Relaxed structures from a DFT study of the ligand transfer F* + TiCl4 → Cl* + TiFCl3, which hands Cl to a top Zr atom (originally bonded to 6 F; already with 2 Cl in place of as many F) on β-ZrF4(100)

They can include metastable forms and reference structures, such as a clean host or a free molecule. Learned potentials proposed many of the starting structures, and made any amorphous part.

A slab (Cl6F126TiZr32), relaxed in r2SCAN+rVV10 with the first 54 atoms held:
165
Lattice="12.5928 0 0 3.1541 12.1914 0 0 0 30" pbc="T T F"
F 8.293 0.229 6.013
F 3.203 1.425 6
F 3.574 6.325 6.014
F 11.076 7.521 6
F 10.513 4.226 6.604
F 6.764 6.041 6.618
F 5.794 10.322 6.604
F 14.638 12.137 6.617
F 1.495 4.386 6.896
F 9.369 10.482 6.896
F 5.878 0.895 7.079
F 13.751 6.991 7.079
F 4.005 3.724 7.285
F 11.879 9.819 7.285
Zr 4.113 1.719 7.613
Zr 2.83 5.574 7.57
Zr 11.987 7.815 7.613
Zr 10.704 11.67 7.57
F 10.845 2.102 8.087
F 6.126 8.197 8.088
F 8.74 5.354 8.188
F 4.021 11.45 8.188
F 11.486 5.972 8.32
F 6.767 12.068 8.32
F 4.787 5.819 8.4
F 12.66 11.915 8.4
Zr 11.532 0.152 8.48
Zr 10.416 4.125 8.471
Zr 6.812 6.248 8.48
Zr 5.697 10.221 8.471
F 7.436 0.999 9.049
F 2.662 2.151 9
F 2.717 7.094 9.049
F 10.536 8.247 9.001
F 0.376 1.393 9.327
F 5.309 2.244 9.284
F 8.855 3.015 9.265
F 12.305 3.808 9.312
F 6.688 4.335 9.289
F 8.249 7.488 9.327
F 13.182 8.34 9.285
F 4.135 9.111 9.265
F 7.586 9.904 9.312
F 14.561 10.431 9.289
F 2.225 4.56 9.396
F 10.1 10.656 9.396
F 10.72 0.757 10.428
Zr 7.088 2.545 10.386
Zr 1.327 2.974 10.4
F 10.132 5.055 10.414
F 6.001 6.853 10.428
Zr 2.369 8.641 10.386
Zr 9.201 9.069 10.4
F 5.413 11.15 10.414
F 6.2 0.95 11.425
F 1.83 1.195 11.439
F 8.633 1.641 11.506
F 12.271 2.467 11.537
F 3.091 3.339 11.502
F 5.618 3.478 11.546
F 8.026 4.051 11.477
F 13.398 4.656 11.542
F 14.091 7.069 11.474
F 9.707 7.284 11.454
F 3.927 7.734 11.477
F 10.966 9.429 11.495
F 3.312 10.138 11.467
F 8.671 10.738 11.53
F 7.567 8.552 11.571
F 13.493 9.583 11.553
F 12.211 0.09 12.34
Zr 9.386 5.39 12.349
Zr 4.661 11.485 12.342
Zr 10.608 1.466 12.361
F 10.287 3.49 12.377
F 7.497 6.191 12.373
Zr 5.886 7.563 12.37
F 5.578 9.585 12.388
F 5.104 5.687 12.752
F 11.389 5.686 12.794
F 6.674 11.782 12.758
F 12.963 11.792 12.786
F 2.707 5.197 13.114
F 10.56 11.261 13.13
Zr 8.682 12.081 13.14
F 4.612 1.793 13.155
Zr 4.302 3.826 13.169
Zr 13.409 5.99 13.184
F 12.49 7.881 13.184
Zr 12.18 9.905 13.171
F 1.522 0.678 13.933
F 6.931 1.271 13.915
F 9.337 1.83 14.025
F 11.836 1.888 13.997
F 6.229 3.655 14.045
F 13.118 4.058 14.011
F 9.368 6.736 13.981
F 4.549 7.892 13.959
F 10.529 8.91 14.037
F 8.367 10.13 14.023
F 3.916 10.446 14.03
F 2.689 2.863 14.072
F 8.656 4.319 14.066
F 2.164 7.324 14.069
F 7.08 7.946 14.098
F 14.115 9.74 14.071
F 4.883 0.177 15.073
Zr 0.978 2.314 15.12
Zr 7.792 2.713 15.106
F 4.175 4.648 15.111
Zr 8.852 8.41 15.138
F 12.019 10.644 15.095
F 12.706 6.258 15.154
Zr 3.115 8.846 15.167
F 12.689 0.683 16.086
F 4.937 9.233 16.082
F 8.238 0.881 16.15
F 2.586 1.441 16.197
F 6.059 2.168 16.162
F 12.016 3.113 16.235
F 1.833 3.905 16.263
F 8.142 6.775 16.275
F 3.538 7.052 16.251
F 10.52 7.482 16.251
F 13.923 8.363 16.26
F 9.778 9.953 16.251
F 9.433 3.127 16.359
F 7.259 4.287 16.421
F 7.463 9.167 16.459
F 2.783 10.352 16.548
Zr 4.483 1.102 17.024
Zr 11.237 11.21 17.041
Zr 3.319 5.117 17.053
Zr 12.401 7.248 17.082
F 6.723 11.465 17.098
F 13.31 11.477 17.101
F 4.102 3.176 17.27
F 11.652 5.273 17.443
F 5.355 5.642 17.366
F 14.12 6.104 17.432
F 11.904 9.265 17.418
F 9.352 12.114 17.393
Zr 10.787 3.479 17.909
Zr 7.307 5.745 17.889
Zr 5.956 9.655 17.932
Zr 15.168 12.012 17.891
F 10.554 1.445 17.971
F 9.211 4.985 18.089
F 4.488 11.26 18.153
F 6.883 7.669 18.341
F 4.477 8.673 18.634
Cl 13.106 2.025 18.738
F 4.321 1.136 18.894
F 3.35 5.049 18.928
F 11.376 11.422 18.913
Cl 7.576 2.362 18.961
F 12.257 7.258 18.957
F 6.939 10.148 19.468
F 7.043 5.324 19.7
F 10.69 3.621 19.777
Cl 14.577 11.059 19.93
Ti 7.401 1.591 21.058
Cl 9.252 12.074 21.223
Cl 9.373 1.126 21.796
Cl 6.58 3.186 22.255

A slab (Cl3F125Zr32), relaxed in r2SCAN+rVV10 with the first 54 atoms held:
160
Lattice="12.5928 0 0 3.1541 12.1914 0 0 0 30" pbc="T T F"
F 8.293 0.229 6.014
F 3.203 1.425 6
F 3.574 6.325 6.014
F 11.076 7.521 6
F 10.513 4.226 6.604
F 6.764 6.041 6.618
F 5.794 10.322 6.604
F 14.638 12.137 6.618
F 1.495 4.386 6.896
F 9.369 10.482 6.896
F 5.878 0.895 7.079
F 13.751 6.991 7.079
F 4.005 3.724 7.285
F 11.879 9.819 7.285
Zr 4.113 1.719 7.613
Zr 2.83 5.574 7.57
Zr 11.987 7.815 7.613
Zr 10.704 11.67 7.57
F 10.845 2.102 8.087
F 6.126 8.197 8.088
F 8.74 5.354 8.188
F 4.021 11.45 8.188
F 11.486 5.972 8.32
F 6.767 12.068 8.32
F 4.787 5.819 8.4
F 12.66 11.915 8.4
Zr 11.532 0.152 8.48
Zr 10.416 4.125 8.471
Zr 6.812 6.248 8.48
Zr 5.697 10.221 8.471
F 7.436 0.999 9.049
F 2.662 2.151 9
F 2.717 7.094 9.049
F 10.536 8.247 9.001
F 0.376 1.393 9.327
F 5.309 2.244 9.284
F 8.855 3.015 9.265
F 12.305 3.808 9.312
F 6.688 4.335 9.289
F 8.249 7.488 9.327
F 13.182 8.34 9.285
F 4.135 9.111 9.265
F 7.586 9.904 9.312
F 14.561 10.431 9.289
F 2.225 4.56 9.396
F 10.1 10.656 9.396
F 10.72 0.757 10.428
Zr 7.088 2.545 10.386
Zr 1.327 2.974 10.4
F 10.132 5.055 10.414
F 6.001 6.853 10.428
Zr 2.369 8.641 10.386
Zr 9.201 9.069 10.4
F 5.413 11.15 10.414
F 6.21 0.95 11.425
F 1.83 1.195 11.446
F 8.637 1.644 11.51
F 12.271 2.469 11.539
F 3.087 3.342 11.506
F 5.617 3.49 11.539
F 8.029 4.047 11.47
F 13.413 4.661 11.54
F 14.091 7.073 11.473
F 9.704 7.284 11.452
F 3.926 7.731 11.485
F 10.974 9.417 11.487
F 3.316 10.133 11.473
F 8.655 10.738 11.519
F 7.558 8.555 11.562
F 13.506 9.586 11.568
F 12.21 0.087 12.33
Zr 9.39 5.383 12.341
Zr 4.658 11.488 12.347
Zr 10.609 1.465 12.36
F 10.292 3.489 12.389
F 7.505 6.191 12.363
Zr 5.881 7.566 12.373
F 5.572 9.589 12.396
F 5.114 5.692 12.777
F 11.407 5.691 12.776
F 6.664 11.779 12.759
F 12.965 11.794 12.784
F 4.612 1.787 13.122
F 2.717 5.212 13.124
F 10.556 11.25 13.08
Zr 8.674 12.068 13.132
Zr 4.301 3.821 13.166
Zr 13.423 6.005 13.189
F 12.503 7.891 13.194
Zr 12.18 9.911 13.171
F 1.503 0.684 13.949
F 6.926 1.226 13.94
F 9.332 1.814 14.033
F 11.83 1.866 14.001
F 6.219 3.616 14.036
F 13.132 4.062 13.986
F 8.629 4.303 14.047
F 9.404 6.709 13.965
F 4.559 7.93 13.988
F 10.536 8.896 14.028
F 8.38 10.124 14.028
F 2.704 2.856 14.091
F 2.173 7.369 14.076
F 7.096 7.947 14.07
F 14.103 9.778 14.132
F 3.913 10.465 14.06
F 4.837 0.19 15.043
Zr 0.962 2.336 15.127
Zr 7.78 2.691 15.099
F 4.187 4.653 15.105
Zr 8.871 8.361 15.116
F 11.957 10.677 15.073
F 12.734 6.266 15.167
Zr 3.131 8.885 15.214
F 12.687 0.752 16.19
F 8.229 0.909 16.208
F 2.54 1.446 16.233
F 6.043 2.145 16.177
F 11.986 3.187 16.151
F 8.101 6.708 16.166
F 3.525 7.083 16.242
F 4.939 9.27 16.159
F 9.41 3.2 16.338
F 1.835 3.925 16.256
F 10.52 7.44 16.255
F 13.941 8.411 16.304
F 9.738 9.914 16.251
F 7.221 4.243 16.404
F 7.469 9.058 16.452
F 2.847 10.406 16.701
Zr 4.441 1.082 17.004
Zr 3.343 5.132 17.041
Zr 11.173 11.196 17.035
F 6.716 11.398 17.013
Zr 12.421 7.26 17.097
F 13.253 11.401 17.082
F 4.092 3.178 17.265
F 5.368 5.749 17.263
F 9.305 12.101 17.349
F 14.15 6.12 17.436
F 11.858 9.252 17.399
F 11.708 5.298 17.526
F 10.47 1.472 17.746
Zr 7.312 5.692 17.846
Zr 10.768 3.521 17.879
Zr 15.003 12.091 17.937
F 9.257 5.115 18.017
Zr 6.119 9.568 17.973
F 7.086 7.569 18.473
F 4.691 8.508 18.671
Cl 12.879 2.31 18.792
F 4.299 1.08 18.869
F 3.438 5.099 18.912
F 11.27 11.413 18.892
Cl 4.653 11.498 18.92
F 12.34 7.313 18.973
F 7.338 10.04 19.334
F 6.933 4.684 19.388
F 10.194 3.386 19.663
Cl 14.143 11.505 20.016
